First-principles data

Calculations on carbon-site vanadium in 3C-SiC with DFT (r2SCAN) yield a distance between V and its nearest neighbor C in the +3 charge state of 2.01 Å, a distance of the V atom from the lattice site, charge +3 of 1.52 Å, a distance between V and its nearest neighbor C in the +2 charge state of 2.03 Å, a distance of the V atom from the lattice site, charge +2 of 1.47 Å, a distance between V and its nearest neighbor C in the +1 charge state of 2.13 Å and a distance of the V atom from the lattice site, charge +1 of 1.31 Å.